With r²SCAN, we obtain for In2Te in Cmcm (-1% biaxial strain in the (100) plane) a V/N of 30.3 Å³ per atom.
With PET-OMat-S (machine-learned potential), we obtain for Zn2SSe in Cm a V/N of 21.9 Å³ per atom.